Computed values

Task: estimate the hybrid DFT (HSE06) result for F on Se's site in β-SnSe [Cmcm] (remark: By its imaginary polar vibration the perfect crystal would distort at 0 K, and these numbers are for the undistorted form).
Answer: (+1/0) charge transition level above the VBM 0.48 eV and donor ionization energy (+1/0) 0.00 eV

Task: estimate the r²SCAN with HSE06 band edges result for a Mn-for-Sc substitution in zircon-type ScAsO4 [I4_1/amd, tetragonal] (remark: further charges may be stable).
Answer: (+1/0) charge transition level above the VBM 1.43 eV, donor ionization energy (+1/0) 4.57 eV, acceptor ionization energy (0/−1) 2.56 eV, (0/−1) charge transition level below the CBM 3.44 eV, (−1/−4) charge transition level above the VBM 5.50 eV and (−1/−4) charge transition level below the CBM 0.50 eV

Q: What does r²SCAN with HSE06 band edges give for Ge on P's site in CoP3 [Im-3]?
A: The acceptor ionization energy (0/−1) is 0.01 eV and the (0/−1) charge transition level below the CBM is 0.18 eV.

Task: estimate the hybrid DFT (HSE06) result for a Te-site vacancy in rhombohedral magnesium cadmium telluride MgCd4Te5 [R3m, rhombohedral] (3a position with (x, y, z) = (0, 0, 0.55)).
Answer: (+2/0) charge transition level above the VBM 1.04 eV, (+2/0) charge transition level below the CBM 0.74 eV, (0/−2) charge transition level above the VBM 1.73 eV and (0/−2) charge transition level below the CBM 0.05 eV

Q: What does hybrid DFT (HSE06) give for a Ca-site vacancy in orthorhombic calcium scandium oxide CaSc2O4 [Cmcm, orthorhombic]?
A: The (+1/0) charge transition level above the VBM is 0.97 eV, the donor ionization energy (+1/0) is 3.52 eV, the (0/−2) charge transition level above the VBM is 1.25 eV and the (0/−2) charge transition level below the CBM is 3.23 eV.

Task: estimate the DFT (r2SCAN) result for Hf on Si's site next to a vacancy of O in α-quartz SiO2 [P3221] (remark: at or just beyond a band edge in HSE06).
Answer: (−1/−2) charge transition level above the VBM 7.05 eV

Task: estimate the hybrid DFT (HSE06) result for the Al-Y pair (Al_Zr–Y_Zr) in monoclinic hafnium zirconium oxide HfZrO4 [Pc, monoclinic] (modeled as an ordered alloy).
Answer: (0/−2) charge transition level above the VBM 1.46 eV and (0/−2) charge transition level below the CBM 4.13 eV

Q: What does hybrid DFT (HSE06) give for H at an interstitial site in trigonal Li4P2S6 [P-3m1, trigonal] (remark: further charges may be stable)?
A: The (+1/−1) charge transition level above the VBM is 1.77 eV and the (+1/−1) charge transition level below the CBM is 1.96 eV.

Q: What does r²SCAN+rVV10 with HSE06 band edges give for a Tm-for-Cd substitution in orthorhombic Cd4Te3S [Pmm2, orthorhombic] (Wyckoff 1b, (x, y, z) = (0, 0.5, 0.06)) (remark: 4f levels left out)?
A: The (+1/0) charge transition level above the VBM is 1.33 eV and the donor ionization energy (+1/0) is 0.02 eV.

Task: estimate the hybrid DFT (HSE06) result for Te vacancy in Na14Mg2Te9 [P-3] (site 1a at 0 0 0) (remark: further charges may be stable).
Answer: (+2/+1) charge transition level above the VBM 1.70 eV, (+2/+1) charge transition level below the CBM 1.33 eV, (+1/0) charge transition level above the VBM 2.24 eV and donor ionization energy (+1/0) 0.79 eV

Task: estimate the r²SCAN with HSE06 band edges result for a F-for-O substitution in hexagonal zinc oxide ZnO [P6_3mc, hexagonal] (2a position with (x, y, z) = (0, 0, 0.13)).
Answer: (+1/0) charge transition level above the VBM 2.41 eV and donor ionization energy (+1/0) 0.03 eV

Task: estimate the r²SCAN with HSE06 band edges result for a Mn-for-Mg substitution in hexagonal magnesium titanium oxide Mg2Ti3O8 [P6_3mc, hexagonal] (Wyck. 2b, frac. coords. 1/3 2/3 0.39) (remark: further charges may be stable).
Answer: (+1/0) charge transition level above the VBM 3.12 eV and donor ionization energy (+1/0) 1.27 eV

Task: estimate the r²SCAN with HSE06 band edges result for a F-for-S substitution in orthorhombic terbium sulfide Tb2S3 [Pnma, orthorhombic] (crystallographic site 4c, frac. coords. [0.27, 0.25, 0.2]) (remark: 4f levels left out).
Answer: (+1/0) charge transition level above the VBM 1.30 eV and donor ionization energy (+1/0) 0.02 eV

Task: estimate the DD-RSH-CAM result for a Cu self-interstitial in triclinic copper tungsten oxide Cu2WO4 [P-1, triclinic].
Answer: (+1/0) charge transition level above the VBM 2.19 eV and donor ionization energy (+1/0) 1.05 eV

Task: estimate the DD-RSH-CAM result for C on O's site in alpha-NbO2 [I41/a] (site 16f at 0.01 0.37 0.99) (remark: further charges may be stable; The perfect crystal gains by a distortion that a defect or a carrier set off in another calculation, so it is probably unstable at 0 K, and these numbers are for the undistorted form).
Answer: acceptor ionization energy (0/−1) 0.92 eV, (0/−1) charge transition level below the CBM 0.60 eV, (−1/−2) charge transition level above the VBM 1.03 eV and (−1/−2) charge transition level below the CBM 0.49 eV

Q: What does r²SCAN with HSE06 band edges give for a Zn-site vacancy in monoclinic ZnSiAsP [Cc, monoclinic] (remark: further charges may be stable)?
A: The (+2/−1) charge transition level above the VBM is 0.12 eV, the (+2/−1) charge transition level below the CBM is 1.69 eV, the (−1/−2) charge transition level above the VBM is 0.46 eV and the (−1/−2) charge transition level below the CBM is 1.35 eV.

Q: What does DD-RSH-CAM give for a N-site vacancy in zinc-blende GaN?
A: The (+3/+2) charge transition level above the VBM is 0.59 eV, the (+3/+2) charge transition level below the CBM is 2.83 eV, the (+2/+1) charge transition level above the VBM is 0.75 eV, the (+2/+1) charge transition level below the CBM is 2.67 eV, the (+1/0) charge transition level above the VBM is 3.40 eV and the donor ionization energy (+1/0) is 0.03 eV.

Q: What does r²SCAN with HSE06 band edges give for N on O's site in BiTa7O19 [P-6c2] (site 12l at 0.1 0.38 0.06) (remark: further charges may be stable)?
A: The (+3/+2) charge transition level above the VBM is 1.20 eV, the (+3/+2) charge transition level below the CBM is 3.22 eV, the (+2/−1) charge transition level above the VBM is 1.62 eV and the (+2/−1) charge transition level below the CBM is 2.79 eV.

Q: What does r²SCAN with HSE06 band edges give for interstitial Cl in Ca(OH)Cl [P63mc]?
A: The (+1/0) charge transition level above the VBM is 1.84 eV, the donor ionization energy (+1/0) is 5.06 eV, the acceptor ionization energy (0/−1) is 2.21 eV and the (0/−1) charge transition level below the CBM is 4.68 eV.

Q: What does hybrid DFT (HSE06) give for Li on Si's site in 4H-SiC [P63mc] (site 2a at 0 0 0)?
A: The (+1/0) charge transition level above the VBM is 0.28 eV, the donor ionization energy (+1/0) is 2.87 eV, the acceptor ionization energy (0/−1) is 1.13 eV, the (0/−1) charge transition level below the CBM is 2.01 eV, the (−1/−2) charge transition level above the VBM is 1.56 eV and the (−1/−2) charge transition level below the CBM is 1.59 eV.

Task: estimate the DD-RSH-CAM result for Sb on Te's site in InTe [R-3m].
Answer: acceptor ionization energy (0/−1) 0.03 eV and (0/−1) charge transition level below the CBM 1.15 eV

Task: estimate the hybrid DFT (HSE06) result for a Ti-for-Ta substitution in monoclinic strontium yttrium tantalum oxide Sr2YTaO6 [P2_1/c, monoclinic].
Answer: (+1/−1) charge transition level above the VBM 1.22 eV, (+1/−1) charge transition level below the CBM 4.26 eV, (−1/−2) charge transition level above the VBM 5.06 eV and (−1/−2) charge transition level below the CBM 0.41 eV

Task: estimate the r²SCAN+rVV10 with HSE06 band edges result for S vacancy in K2Au2SnS4 [P-1] (site 2i at 0.21 0.5 0.26) (remark: further charges may be stable).
Answer: (+2/0) charge transition level above the VBM 0.70 eV and (+2/0) charge transition level below the CBM 1.97 eV

Q: What does hybrid DFT (HSE06) give for Zr on Ta's site in Ta3N5 [Cmcm] (site 4c at 0 0.2 0.25)?
A: The (+3/−1) charge transition level above the VBM is 0.78 eV and the (+3/−1) charge transition level below the CBM is 1.46 eV.